{"compound": "Zn2SiO4 in the amorphous state", "system": "reaction Zn-O + H2 → Zn-H + H-O of one molecule with one Zn-O bond, one representative scissile bond (1.87 Å), attacked Zn centre bound to 4 O, leaving-group O bound to 1 Si and 2 Zn at 111° and 127° to the scissile bond", "method": "r²SCAN on r²SCAN+rVV10 geometries", "remark": "not checked against measurements; a learned potential made the glass; the search is unsure in glasses with a metal", "E(pre-reaction complex) − E(empty glass) − E(free molecule) [eV]": 0.02}
{"compound": "amorphous Si40O70 cell representing SiOₓ at x = 1.75", "system": "reaction Si-O + HBr → Si-Br + H-O of one molecule with one Si-O bond, one bond chosen as representative, 1.63 Å long, coordination 4 O at the attacked Si and 2 Si at the leaving O, angle at that O 137°", "method": "rev-vdW-DF2 on r²SCAN+rVV10 geometries", "remark": "not checked against measurements; the glass is a bond-switching model", "E(pre-reaction complex) − E(empty glass) − E(free molecule) [eV]": -0.06}